Calculated properties

[PBEsol] Mg2TiPb in P4/mmm, on the lattice of Mg2TiHg: electronic DOS in a window of about ±0.2 eV centered on the Fermi energy = 0.610 states/eV per atom, Fermi-surface average of vF = 3.820 10⁵ m/s, polycrystalline shear modulus in the Voigt-Reuss-Hill approximation = 54.30 GPa, Hill-averaged Young's modulus = 135.4 GPa, C11 = 148.2 GPa, C12 = 77.30 GPa
[r²SCAN] Sb2CuCS2 in P3m1: electronic DOS in a window of about ±0.2 eV centered on the Fermi energy = 0.296 states/eV per atom
[TM] Nb5W in Cmmm: electronic DOS in a window of about ±0.2 eV centered on the Fermi energy = 1.240 states/eV per atom
[r²SCAN] Nb4Ni3 in P6/mmm, on the lattice of Nb4Au3: electronic DOS in a window of about ±0.2 eV centered on the Fermi energy = 1.203 states/eV per atom, polycrystalline shear modulus in the Voigt-Reuss-Hill approximation = 61.91 GPa, Hill-averaged Young's modulus = 145.8 GPa, C11 = 152.6 GPa, C12 = 21.02 GPa, C13 = 32.78 GPa